Computed values

Crystal; Symmetry; System; Functional; Remark; Result; expt.
tetragonal TiFePt2 (100); I4/mmm, no. 139; 7.7 Å film; DFT-LDA; doubtful; magnetization M 0.6 μB per atom; -
tetragonal Fe3Al5; P4/mmm, no. 123; -; r2SCAN-L; -; density of states within about 0.2 eV of the Fermi energy 0.584 states/eV per atom; -
monoclinic In4Al4S7I; Cm, no. 8; far pair; DFT-LDA; doubtful: it includes the strain energy of another functional's geometry; E_int of the pair (< 0 for attraction) 0.524 eV; -
tetragonal MgSeO4 (magnesium selenate); I-4, no. 82; (100) face, 13.5 Å film; HSE; doubtful: it includes the strain energy of another functional's geometry; surface energy γ 0.4 J m⁻²; -
tetragonal Mg5AgIn4 (110); P4/mmm, no. 123; 9.2 Å film; DFT-LDA; -; theoretical electronic band gap 0.0 eV; -
orthorhombic CaCu2O3; Pmmn, no. 59; -; HISS; -; density of states within about 0.4 eV of the Fermi energy 0.175 states/eV per atom; -
LaMnOTe2; C2/m; -; r2SCAN+rVV10; "not the ground state; doubtful: the average over energy may be far from the value at the Fermi level itself, and can even change the other way"; spin polarisation in the vicinity of the Fermi level 70.30 %; -
monoclinic Zn2ZrF8 (001); C2/m, no. 12; 12.8 Å film; SCAN+rVV10; doubtful: it includes the strain energy of another functional's geometry; surface energy γ 0.3 J m⁻²; -
rhombohedral Co4NiVS8; R3m, no. 160; neutral vanadium-on-Co antisite (4-fold site), 28-atom cell; PBEsol+DMFT; -; "largest screened d-shell local moment in the paramagnetic phase 1.948 μ_B; largest instantaneous d-shell magnetic moment 2.411 μ_B"; -
monoclinic Ga2Ge2O7 (010); P21/c, no. 14; 9.7 Å film; DFT-LDA; -; theoretical direct gap Eg,dir 1.899 eV; -
Cs2Al2P2S; C2/m; -; r2SCAN+rVV10+SOC; -; average electron effective mass 0.41 m₀; -
rhombohedral TiCrC (11-20); R3m, no. 160; 8.9 Å film; GGA-PBEsol; -; work function φ 3.4 eV; -
cubic ZnCu; Fd-3m, no. 227; -; r²SCAN; -; "volumetric mass density 8.566 g/cm³; average nearest-neighbor distance 2.605 angstrom; a 7.367 angstrom; mean Cu–neighbor distance (12 nearest neighbors) 2.605 angstrom"; ZnCu (zhanghengite, Pm-3m): density 8.32 g/cm³ (calculated from X-ray cell)
cubic ScZrRuIr; F-43m, no. 216; -; optB88-vdW; -; incompressibility 180 GPa; -
monoclinic ordered InP0.6Sb0.4; C2, no. 5; -; PET-OMAD-S (machine-learned potential); -; atomic volume 29 Å^3/atom; -
ScNbO4; C2/m; (110) surface, 11.1 Å film; DFT-LDA; doubtful: it includes the strain energy of another functional's geometry; surface energy γ 0.9 J m⁻²; -